ScNi9In2 (#12) / HSE06 (remark: doubtful: the cell isn't fully relaxed) / N(E) within ~0.4 eV of EF 0.363 states/eV per atom / spin polarization near the Fermi level -22.67 % / maximum site-projected spin moment 0.845 μ_B
Sr2ZnGa3Al4 (#115), Hg-for-Ga substitution (4-fold site), on 1 of 12 sublattice sites / optB86b-vdW / N(E) within ~0.4 eV of EF 0.269 states/eV per atom
Pt6Zn8Al (#148) / HSE06 / N(E) within ~0.4 eV of EF 0.316 states/eV per atom
delta-Al3Ni2 (#164), Sb-for-Al substitution (6-fold site), on 1 of 18 sublattice sites / LDA / N(E) within ~0.4 eV of EF 0.268 states/eV per atom
Y2NiAl4Si2 (#12), Pd-for-Ni substitution, on 1 of 4 sublattice sites / SG4 / N(E) within ~0.4 eV of EF 0.340 states/eV per atom
Al4Zr4Te3Se (#107) / PBEsol / N(E) within ~0.4 eV of EF 0.682 states/eV per atom / mixing enthalpy with respect to P4/nmm AlZrTe and P4/nmm AlZrSe 12.66 meV per atom
gupeiite (Fe3Si), Mn-for-Fe substitution (next to 4 Fe and 4 Si), with 4.17% manganese / HSE06 (remark: doubtful: the cells may be in different spin or electronic states, so their differences needn't come from the stated change) / N(E) within ~0.4 eV of EF 0.330 states/eV per atom / spin polarization near the Fermi level -38.93 % / net spin magnetisation per cell 62.71 μ_B
TaW3S7Se (#6), Cl-for-S substitution (site 5 of 7), on 1 of 28 sublattice sites / HSE06+D3(BJ) / N(E) within ~0.4 eV of EF 0.147 states/eV per atom
Ti2Ru (#123) / r2SCAN / N(E) within ~0.4 eV of EF 0.780 states/eV per atom
Hf4Zr4MoW3Ir4 (P-43m) / HSE06 / N(E) within ~0.4 eV of EF 0.694 states/eV per atom / mixing enthalpy with respect to F-43m HfZrMoIr and F-43m HfZrWIr -0.638 meV per atom
Ge2BiInTe5 (P3m1) / LDA / N(E) within ~0.4 eV of EF 0.310 states/eV per atom
Y2IrNi (#225), neutral Ir monovacancy, 32 atoms per supercell / PBEsol / N(E) within ~0.4 eV of EF 0.558 states/eV per atom
Nb3AlC (#63), neutral Nb monovacancy (15-fold site), 30 atoms per supercell / PBEsol / N(E) within ~0.4 eV of EF 0.543 states/eV per atom
BaVNiAs2 (#119) / BEEF-vdW / N(E) within ~0.4 eV of EF 0.557 states/eV per atom / spin polarization near the Fermi level 43.30 % / maximum site-projected spin moment 1.230 μ_B
Sr2Ag3Zn4Sn (#115), neutral Ag monovacancy (4-fold site), 30 atoms per supercell / HSE06 / N(E) within ~0.4 eV of EF 0.377 states/eV per atom
NbW3S2Se6 (#44) / BEEF-vdW / N(E) within ~0.4 eV of EF 0.355 states/eV per atom